Simulation summary

compound  symmetry  system  functional  result
Hg2 Po1 Se1  No. 65  (110) surface plane  r2SCAN+rVV10  work function 4.90 eV
Mg1 O6 Sr1 Te2  No. 62  -  DD-RSH-CAM with spin-orbit coupling  calculated E_g^dir − E_g (DD-RSH-CAM) 0.00 eV
B3AsSe2  R3m  -  r2SCAN+rVV10  incompressibility 59 GPa
O12 Tl5 V3  No. 230  -  r2SCAN+U  shear modulus 26 GPa; elastic modulus (E) 71 GPa
Hf1 S3 Se1 Sn2  No. 62  -  r2SCAN+rVV10  calculated bandgap energy 0.89 eV
PrVO4  I41/amd  -  Boltzmann equation in the hybrid HSE06  off-diagonal fraction κ_OD/κ_L at 300 K from phonon Boltzmann transport at the HSE06 level 3.34 %; max/min LTC anisotropy at 300 K (DFT-HSE06 + BTE) 1.33; smallest principal value of the HSE06 BTE lattice thermal conductivity tensor at 300 K 7.88 W m-1 K-1; HSE06 average phonon linewidth-to-frequency ratio at 300 K 1.8 %; HSE06 lattice thermal conductivity κ_lat at 300 K, averaged over x, y and z 8.76 W m-1 K-1
B1 O4 Sb1  No. 141  -  DFT-HSE06  calculated bandgap energy 3.68 eV
Al3Si  Pm-3m  (211) surface  DFT-PBEsol  work function 4.20 eV
Bi6 S4 Y1  No. 166  -  DFT-r2SCAN  ΔH_f -0.56 eV/atom
F1 Ge4 H5 Rh4 Sr4 Th1  No. 119  -  DFT-r2SCAN  density ρ 6.43 g/cm^3; cohesive energy of the solid 4.34 eV/atom; electronic DOS g(E_F) 0.305 per eV per atom
thallium monotelluride  No. 225  -  DFT-r2SCAN  shear modulus 6 GPa; elastic modulus (E) 17 GPa
titanium disulfide  No. 64  temperature: 600, bands: hse06  Boltzmann transport with scattering in proportion to the density of states (r2SCAN's bands fitted to HSE06's, with spin-orbit coupling)  undoped Seebeck coefficient at 600 K (scattering rate proportional to the DOS) 360 uV/K
Ba1 Fe2 Nb2 O12 Pb3  No. 102  -  r2SCAN, at 0 K, by one route  P_sp 83.6 μC cm⁻²
MgBe3B2N2  R3m  (01-15) surface  DFT-r2SCAN  surface energy γ 1.78 J/m²
H4 K2 Mg1  No. 139  wavelength: 248, thickness: 2000, diameter: 50, bias: 3, gap: HSE06, bands: semilocal  AMSET (on r2SCAN's bands)  μ_e in the photodiode 264.1 cm2/V·s; hole drift mobility in the photodiode 37.0 cm2/V·s
Ruddlesden-Popper rubidium tetrachlorocadmate  -  -  r2SCAN+rVV10  magnetization M 0.00 μB per atom